Computed values

MgAg$_{2}$I$_{4}$ (I$\bar{4}$2m, #121) was studied in HSE06, where its C44 equals 7.85 GPa, its Poisson's ratio ν$_{H}$ in the Hill approximation equals 0.301, its polycrystalline longitudinal elastic wave velocity v$_{l}$ equals 1.976 km/s, its S-wave velocity of the polycrystalline material equals 1.054 km/s and its Debye temperature from elastic constants equals 103.2 K.
Within PET-OMat-S (machine-learned potential), SrLaZn$_{2}$Si$_{2}$ (P$\bar{3}$m1, #164) is found to have a lowest zone-center optical phonon frequency (negative if imaginary) of 90.82 1/cm.
Within PBEsol, TiVMo$_{2}$N$_{4}$ (P$\bar{6}$m2, #187) is found to have a DOS within ~0.4 eV of E$_{F}$ of 0.394 states/eV per atom.
The (11-20) surface of SrCaZn2Si2 (P-3m1) (4.2 Å film) was studied in PBEsol (remark: doubtful: the gap is so narrow that the bands may be crossed or inverted), where its computed electronic band gap equals 0.1 eV.
the Bi$_{2}$Se$_{3}$(1 0 0) surface (P2$_{1}$/m, #11) (film thickness 7.2 Å) was studied in PBEsol, where its ionization potential equals 5.6 eV.
Within LDA, the In$_{2}$PSb(0 0 1) surface (P2$_{1}$/m, #11) (film thickness 10.8 Å) is found to have a work function φ of 4.4 eV.
An atomically thin sheet of TiP$_{2}$O$_{6}$F$_{2}$ (P$\bar{3}$m1, #164) (N = 3 layers) was studied in HSE06+D3, where its electron effective mass equals 0.98 m_0.
The neutral Br self-interstitial in LiBrF$_{4}$ (I$\bar{4}$, #82) (48-atom supercell, referenced to the pure elements) was studied in r2SCAN+D4, where its formation enthalpy equals 2.2 eV.
Within r²SCAN, the Rh$_{5}$Pt$_{4}$(0 0 1) surface (I4/mmm, #139) (film thickness 7.7 Å) is found to have a γ$_{surf}$ of 2.4 J/m².
Within HISS, the AgCu$_{5}$(0 1 0) surface (Amm2, #38) (film thickness 7.9 Å) (remark: doubtful: it includes the strain energy of another functional's geometry) is found to have a γ$_{surf}$ of 1.3 J/m².
Al replacing B in Pd$_{2}$B (Pnnm, #58) (1/8 substitution) was studied in r²SCAN, where its substitutional energy equals -0.1 eV.
A neutral Ni monovacancy in RuNi$_{2}$Cu (P$\bar{6}$m2, #187) (36-atom simulation cell) was studied in r2SCAN+rVV10, where its DOS within ~0.4 eV of E$_{F}$ equals 1.111 states/eV per atom.